Calculated properties

- zircon-type ScAsO4 (I41/amd), neutral H interstitial, 36-atom cell, from the pure elements: LAK (remark: doubtful: it includes the strain energy of another functional's geometry) ΔEf 1.45 eV